We ran optPBE-vdW on trigonal Bi₂STeI₂ [P3m1, #156] and found that its hole eff. mass (directional harmonic avg.) is 0.918 m_0, its G_H is 9.19 GPa, its Young's modulus (Voigt–Reuss–Hill average) is 23.56 GPa, its stiffness matrix element C11 is 44.82 GPa and its stiffness matrix element C12 is 17.35 GPa.
We ran PBEsol on trigonal BeCd₅Se₂Te₄ [P3m1, #156] (remark: doubtful) and found that its lattice thermal conductivity κ_L along c at 300 K is 2.461 W m⁻¹ K⁻¹.